Calculations on one impact of a neutral 5 eV Cl atom on restructured a-Si₃N₄ with NH₂ and NH (incident along the normal, aimed at a point 0.1 Å from the highest Si atom, on a line that passes 0.60 Å from H 0.7 Å above the top and 0.66 Å from N at the top, slab at 0 K) with r²SCAN molecular dynamics (remark: the total energy wasn't well conserved; one trajectory, not a mean; a learned potential made the glass) yield a greatest recoil energy of any of the slab's Si atoms of 0.65 eV, a greatest recoil energy of any of the slab's N atoms of 1.79 eV and a greatest recoil energy of any of the slab's H atoms of 1.34 eV.